Calculated properties

1. bare GaN(10-10), surface Ga atom (bonded to 3 N, and to Ru of the adsorbate; 0.3 Å above the adsorbate-free surface's top heavy atom) beside intact adsorbed RuCp2, coverage 1.01 per nm²: r2SCAN on r2SCAN+rVV10 geometries (remark: partly dissociated, with a bond stretched by over 18%) ground-state QTAIM charge of Ga 1.24 e, Bader charge on Ga in the core-hole state, including the charge of the hole 1.38 e
2. CuAu-I ordered InGaAs2 (P-4m2), Pt on Ga's site, In and Ga in alternate (001) planes (the real alloy is mostly random), charge -1, atom: Ga with 4 As at 2.43 to 2.49 Å, 4.3 Å from the defect: r²SCAN Ga Bader charge q (ground state) 0.66 e, Δq$_{Bader}$(Ga) relative to the pristine bulk -0.02 e
3. bare β-Ga2O3(010), surface Ga atom (bonded to 5 O; 1.7 Å below the adsorbate-free surface's top heavy atom) beside intact adsorbed HfCl4, coverage 0.73 per nm²: r2SCAN on r2SCAN+rVV10 geometries (remark: the surface is metastable, as it has a lower form; at best metastable, as a reacted form is lower; a bond of the surface opens) ground-state QTAIM charge of Ga 1.95 e, Bader charge on Ga in the core-hole state, including the charge of the hole 2.33 e
4. zinc-blende gallium phosphide (F$\bar{4}$3m), S at the P position, charge +1: r²SCAN avg. Bader charge (3 Ga sites, 2.4 Å from defect center) 0.86 e, Bader charge on a single Ga atom at 2.5 Å from the defect centre 0.86 e, avg. Bader charge (12 P sites, 3.9 Å from defect center) -0.79 e
5. cubic gallium antimonide, complex formed by Ga on the Sb site and H at an interstitial site, charge -1: r²SCAN Bader charge on a single Ga atom at 0.9 Å from the defect centre 0.20 e, Bader charge on a single Ga atom at 2.5 Å from the defect centre 0.46 e, avg. Bader charge (3 Ga sites, 2.7 Å from defect center) 0.21 e, avg. Bader charge (3 Sb sites, 4.0 Å from defect center) -0.32 e, avg. Bader charge (2 Sb sites, 4.3 Å from defect center) -0.32 e, avg. Bader charge (2 Sb sites, 4.4 Å from defect center) -0.32 e